{"formula": "Ti3S5Te", "sg": "#157", "xc": "rVV10", "elastic stiffness c33 [GPa]": 37.74, "elastic stiffness c44 [GPa]": 10.56, "VRH Poisson's ratio": 0.236}
{"formula": "Hf4CN3", "sg": "#164", "xc": "PBEsol", "elastic stiffness c33 [GPa]": 577.6, "elastic stiffness c44 [GPa]": 127.6, "VRH Poisson's ratio": 0.241, "polycrystalline longitudinal sound velocity [km/s]": 5.968, "speed of sound (shear waves, polycrystal) [km/s]": 3.485, "θ_D from the mean sound velocity [K]": 507.6}
{"formula": "Pd2InSn", "sg": "#123", "xc": "PBEsol", "elastic stiffness c33 [GPa]": 154.3, "elastic stiffness c44 [GPa]": 36.61, "Drude ħω_p (rms average over x, y and z) [eV]": 6.570, "free-carrier plasma energy in the ab plane [eV]": 6.787, "free-carrier plasma energy in the c direction [eV]": 6.113, "product of resistivity and electron mean free path, averaged over directions [10⁻¹⁶ Ω m²]": 11.23}
{"formula": "PbZn3S4", "sg": "#121", "xc": "PBEsol", "elastic stiffness c33 [GPa]": 72.09, "elastic stiffness c44 [GPa]": 2.53, "maximum zone-centre vibrational frequency of the computational cell [1/cm]": 312.6, "VRH Poisson's ratio": 0.450, "polycrystalline longitudinal sound velocity [km/s]": 3.838, "speed of sound (shear waves, polycrystal) [km/s]": 1.155}
{"formula": "CsPbSbBr6", "sg": "P312", "xc": "PBEsol", "elastic stiffness c33 [GPa]": 8.23, "elastic stiffness c44 [GPa]": 4.50, "VRH Poisson's ratio": 0.371, "polycrystalline longitudinal sound velocity [km/s]": 1.814, "speed of sound (shear waves, polycrystal) [km/s]": 0.822, "θ_D from the mean sound velocity [K]": 78.92}
{"formula": "YV2Ge2", "sg": "#139", "xc": "HSE06", "elastic stiffness c33 [GPa]": 274.6, "elastic stiffness c44 [GPa]": 95.55, "VRH Poisson's ratio": 0.272}
{"formula": "LaSc2NSe2", "sg": "#164", "xc": "PBEsol", "elastic stiffness c33 [GPa]": 196.2, "elastic stiffness c44 [GPa]": 80.59, "VRH Poisson's ratio": 0.260, "polycrystalline longitudinal sound velocity [km/s]": 5.569, "speed of sound (shear waves, polycrystal) [km/s]": 3.170, "θ_D from the mean sound velocity [K]": 397.6}
{"formula": "NaHgSbSe4", "sg": "#82", "xc": "HSE12s", "elastic stiffness c33 [GPa]": 19.69, "elastic stiffness c44 [GPa]": 6.04, "VRH Poisson's ratio": 0.362, "polycrystalline longitudinal sound velocity [km/s]": 2.152, "speed of sound (shear waves, polycrystal) [km/s]": 1.001, "θ_D from the mean sound velocity [K]": 103.9}
{"formula": "Ta2Nb3W", "sg": "#166", "xc": "PBEsol", "elastic stiffness c33 [GPa]": 316.7, "elastic stiffness c44 [GPa]": 79.42, "VRH Poisson's ratio": 0.341, "polycrystalline longitudinal sound velocity [km/s]": 4.932, "speed of sound (shear waves, polycrystal) [km/s]": 2.423, "θ_D from the mean sound velocity [K]": 309.9}
{"formula": "Hf4ZnC2S", "sg": "#187", "xc": "PBEsol", "elastic stiffness c33 [GPa]": 251.9, "elastic stiffness c44 [GPa]": 64.66, "VRH Poisson's ratio": 0.257, "polycrystalline longitudinal sound velocity [km/s]": 4.850, "speed of sound (shear waves, polycrystal) [km/s]": 2.772, "θ_D from the mean sound velocity [K]": 369.8}
{"formula": "NiPd5", "sg": "#189", "xc": "PBEsol", "elastic stiffness c33 [GPa]": 302.6, "elastic stiffness c44 [GPa]": 38.06, "VRH Poisson's ratio": 0.376, "polycrystalline longitudinal sound velocity [km/s]": 4.862, "speed of sound (shear waves, polycrystal) [km/s]": 2.169, "θ_D from the mean sound velocity [K]": 302.0}
{"formula": "Sc2Co3Ir", "sg": "#166", "xc": "PBEsol", "elastic stiffness c33 [GPa]": 331.9, "elastic stiffness c44 [GPa]": 85.05, "VRH Poisson's ratio": 0.310, "polycrystalline longitudinal sound velocity [km/s]": 5.773, "speed of sound (shear waves, polycrystal) [km/s]": 3.030, "θ_D from the mean sound velocity [K]": 422.0}